First-principles data

[PBEsol on HSE06 geometries] cubic yttrium sesquioxide (Ia-3, no. 206), (Hf(Y) + Ca(Y)) complex, charge -1, spin 1/2, on the Y site with 6 O at a mean 2.28 Å and the Y site with 6 O at a mean 2.28 Å, about C1 symmetry, nucleus: Y with 6 O at 2.24 to 2.38 Å, 3.8 Å from the atom with the most spin (remark: hardly checked against measurements for such a metal; the orbital term is left out, and may be large; the isotropic part lacks core polarization): isotropic ⁸⁹Y hyperfine coupling a = -30.1 MHz, axial ⁸⁹Y hyperfine coupling b (A∥ = a + 2b) = -2.76 MHz